r²SCAN+rVV10 with HSE06 band edges run on SrCaMgSbAs (Cmc2₁), Ni at the Mg position, under the most favorable growth conditions for the defect finished: formation energy with Fermi level in mid gap = 1.30 eV